* YbSe2 (P4/nmm): r²SCAN maximum local moment m_max 0.53 μ_B, magnetisation μ0M 0.11 T, unsigned degree of spin polarisation at EF 88 %, energy of the lowest non-ferromagnetic order relative to the ferromagnetic state 14 meV per magnetic atom
* ordered Ba₀.₅Sr₀.₅ (Cmmm): r²SCAN net magnetization 0.04 μB per atom
* RbAlF₄ (P6̄2m): HSE06 theoretical min. direct gap 9.60 eV
* CaPd₂O₄ (I4₁/a): r²SCAN formation energy per atom -1.32 eV/atom
* Y₄BSe₃ (R3̄m): r2SCAN, for the best-conducting or the mean polarisation (remark: above a zero of ε1 at 2.05 eV that is too damped to count) lowest plasmon energy for the most conductive or the average polarisation 16.62 eV
* chalcopyrite BeSnAs2 (I-42d): r2SCAN, of the electrons alone, at long wavelengths n_max − n_min 0.114, refractive index 3.385
* Ba₅Bi₂O₂(010) surface (Ima2): r²SCAN E_surf 0.48 J/m2
* CaIn₂ (P6₃/mmc): r²SCAN net magnetization 0.00 μB per atom
* Rb₄V₂O₇ (C2/m), gap: own, wavelength: 589, thickness: 300: r2SCAN+U with independent particles and r2SCAN+U's gap, at 589 nm sub-direct-gap refractive index n(589 nm) 1.89, birefringence Δn at 589 nm for a photon energy below the direct gap 0.120
* AuPb₃ (I4̄2m): GGA-PBEsol net magnetization 0.00 μB per atom
* Mg₅Tl₂ (Ibam): r²SCAN volume 22.9 Å3/atom
* BeCdGe₂As₄ (I4̄): r²SCAN shear elastic modulus 42 GPa, tensile modulus 104 GPa
* Hf₈Ni₄N(110) surface (Imma), spin polarisation off: r²SCAN (remark: perhaps lowered by a distortion) E_surf 2.22 J/m2
* Ca₂OSe (Pmmn): r²SCAN maximum directional lattice thermal conductivity at 300 K from the Boltzmann transport equation with r2SCAN 8.25 W/m·K
* Ca₉In₃O₂ (P3̄m1): r²SCAN crystallographic density Dx 3.40 g/cc, formation energy with respect to competing phases 24 meV per atom, cohesive energy per atom 3.48 eV/atom, DOS(EF) 0.48 per eV per atom
* SrCaGe (Pnma): MPB, on r2SCAN with the gap of HSE06 (remark: the shortest wavelength that was tried) shortest anomalous-dispersion wavelength λ_min of a waveguide 1592 nm